{"formula": "AuN₃Zr₄", "sg": "P6₃/mmc", "case": "neutral nitrogen vacancy (site 2 of 2), 48-atom cell", "xc": "hybrid DFT (HSE06)", "density of states within about 0.4 eV of the Fermi level [states/eV per atom]": 0.351}